Calculated properties

Within HSE06, a neutral Li interstitial in Cd2Hg3ZnSe6 (space group P3m1) (36-atom cell) is found to have a calculated widest gap near the Fermi level of 0.518 eV and a calculated gap between filled and empty levels of 0.000 eV. the hexagonal NbRuGe(112̄0) surface (space group P6̄m2) (4.2 Å film) was studied in HSE12, where its work function equals 4.66 eV. monoclinic Ga₈PAs₆Sb (space group Cm) was studied in MACE-MPA-0 (machine-learned potential), where its shear modulus (Hill average) equals 32.24 GPa, its Young's modulus (Hill average) equals 82.46 GPa, its Poisson's ratio (Hill average) equals 0.279 and its Vickers hardness (empirical estimate) equals 4.869 GPa. Within LDA, a Pb-for-Al substitution in Nb₂AlC MAX phase (space group P6₃/mmc) (1 in 8) (remark: doubtful: it includes the strain energy of another functional's geometry) is found to have a substitution energy of 1.04 eV.